clean Cu(111), Br atom (bonded to 3 Cu of the surface) of reacted SiH2Br2 (split into BrH2Si (on Cu) and Br (on Cu)), coverage 1.14 × 10¹⁴ cm⁻²
functional: r2SCAN ΔSCF on r2SCAN+rVV10 geometries
remark: its lab check passed, but had no case like this; other products may be lower
core-level Br 3d5/2 binding energy (from the Fermi level, calibrated to one measured line): 68.72 eV

hydroxylated α-cristobalite SiO2(101) (single silanols, 4.9 OH/nm²), Br atom (in a molecule with no bond to the surface; bonded to 3 F) of intact adsorbed BrF3, coverage 0.61 × 10¹⁴ cm⁻²
functional: PBEsol ΔSCF on r2SCAN+rVV10 geometries
remark: its lab check passed, but had no case like this; less sure, as electrons probably drifted into a level that the hole pulls down
core-level Br 3d5/2 binding energy (from the vacuum level of the adsorbate-free surface, calibrated to one measured line): 80.26 eV